| crystal | space group | system | functional | remark | result |
|---|---|---|---|---|---|
| Mg8Au3Bi2 | Cmmm | - | WC | - | calculated bandgap energy 0.00 eV |
| Zr4CoPt | I422 | (100) surface, 6.5 Å film | EAM (force field) | - | surface energy σ 1.75 J/m² |
| Ba3Al2Sn3 | P21/m | neutral Sn-on-Al antisite (Sn_Al), 32-atom supercell | DFT-HSE06 | - | calculated gap between the highest occupied and lowest unoccupied levels 0.000 eV |
| Ba2Mg3AlGe4 | P-4m2 | neutral Ba vacancy, 30-atom cell, from the pure elements | DFT-HSE06 | doubtful: it includes the strain energy of another functional's geometry | energy of formation 2.69 eV |
| AgCu2SbTe4 | I-42m | As at the Te position (As_Te), site fraction 1/20 | GAM | - | substitution energy 0.75 eV |
| Mn3CuAl4 | P4/mmm | neutral vacant Al site (Va_Al) (next to 4 Al, 4 Cu and 4 Mn), 32-atom supercell | DFT-r2SCAN | - | mean radial shift ⟨Δr⟩ of the defect's first neighbours (negative if inward) -0.043 angstrom; displacement d_max of the most displaced host atom 0.100 angstrom |
| D019 Ni3In | - | Au at the Ni position (Au_Ni), site fraction 1/18 | MS1 | - | N(E) within ~0.4 eV of E_F 0.626 states/eV per atom; maximum atom-resolved spin moment 0.522 μB |
| BaMg2As2O8 | R-3 | neutral Xe interstitial (Xe_i), 52-atom supercell | DFT-HSE06 | - | calculated maximum bandgap in the neighbourhood of the Fermi energy 4.716 eV; calculated gap between the highest occupied and lowest unoccupied levels 4.716 eV |
| BaNbO3 | P63/mmc | Sb at the Nb position (Sb_Nb), site fraction 1/8 | M08-SO | doubtful | calculated maximum bandgap in the neighbourhood of the Fermi energy 3.698 eV |
| Y2AuZn7 | P-4m2 | neutral vacant Y site (Va_Y), 30-atom supercell, referenced to the pure elements | PET-MAD-S 1.6 (machine-learned potential) | doubtful: it relaxed to a cell whose proportions differ from the given one's by over 8% | energy of formation 3.78 eV |
| SrZn2InGa | I4mm | neutral vacant Zn site (Va_Zn), 25-atom supercell, referenced to the pure elements | DFT-r2SCAN | - | energy of formation 0.94 eV |
| Ca2Fe2Ge2N | C2/m | (010) facet, 9.8 Å thick layer | BEEF-vdW | doubtful: it includes the strain energy of another functional's geometry | surface energy σ 1.47 J/m² |
| Ti3Nb3Al10 | Cmmm | neutral vacant Ti site (Va_Ti) (next to 8 Al and 4 Ti), 32-atom supercell | rMS-RPBEl | - | N(E) within ~0.4 eV of E_F 0.558 states/eV per atom |
| Sb6S2Te7 | C2/m | (110) surface, 8.2 Å film | DFT-r2SCAN | - | ionization potential (IP) 5.05 eV |
| La2AgAuGa4 | Amm2 | - | rev-vdW-DF2 | - | N(E) within ~0.4 eV of E_F 0.410 states/eV per atom |
| Y2TiPd9 | P4/mmm | neutral Pd vacancy (site 2 of 4), 24-atom cell, from the pure elements | DFT-PBEsol | - | energy of formation 1.62 eV |